First-principles data

formula & space group & system & method & remark & result \\
\hline
Rb2CdZn2S4 & C2/m & - & PBEsol & - & Voigt–Reuss–Hill shear modulus 15.77 GPa; Hill-averaged Young's modulus 41.09 GPa; ν_VRH 0.303; aggregate compressional wave velocity VP 3.629 km s⁻¹; polycrystalline transverse sound velocity 1.931 km s⁻¹ \\
Sc2SbSe & Pnma & (100) surface, 10.2 Å film & r²SCAN & - & WF 4.19 eV \\
La4 Pd1 Zn1 & P4/mcc & In_Pd, sublattice concentration 1/4 & PBEsol & - & substitution energy 0.76 eV \\
(100) Rh1 Ru5 surface & C2/m & 14.1 Å thick film & r²SCAN & - & average DOS within approximately ±0.2 eV of the Fermi level 1.011 states/eV per atom \\
Cs2 S4 Sn2 Sr1 & C2/m & Al_Sn, sublattice concentration 1/6 & LDA & doubtful: it includes the strain energy of another functional's geometry & substitution energy -0.64 eV \\
Cl1 Hg1 Te1 & P1̄ & nanosheet, N = 3 layers & HSE06+D3 & - & energy of cleavage 0.31 J/m² \\
(010) Fe1 Ge1 Mn1 surface & Pmmn & 9.4 Å thick film & PBEsol & - & surface energy σ 2.15 J/m² \\
lanthanum(III) telluride (La₂Te₃) & Fddd & - & r²SCAN & - & mean atomic volume 41.9 Å^3/atom \\
(100) Ba3 Pd4 Zn4 surface & I4̄3m & 7.9 Å thick film & r²SCAN & - & surface energy σ 0.84 J/m² \\
benitoite-type BaSi₄O₉ & - & In_Si (6-fold site), sublattice concentration 1/8 & r²SCAN & - & optical reflectance for 589 nm light 4.229 %; optical constant n at 589 nm 1.513; optical extinction coefficient at a wavelength of 589 nm 0.065; optical constant n at 193 nm 1.892; optical extinction coefficient at a wavelength of 193 nm 0.050 \\
β-strontium orthosilicate & - & Ru_Sr (17-fold site), sublattice concentration 1/8 & PBE0 & - & calculated largest eigenvalue gap in the neighborhood of the Fermi level 3.491 eV; calculated energy separation between the highest filled and lowest empty states 3.491 eV; total spin magnetic moment of the cell 4 Bohr magnetons; maximum site-projected spin moment 3.332 Bohr magnetons \\
Ge2 O5 Sr1 & C2/c & In_Ge (6-fold site), sublattice concentration 1/8 & HSE06 & doubtful: it includes the strain energy of another functional's geometry & substitution energy 2.62 eV \\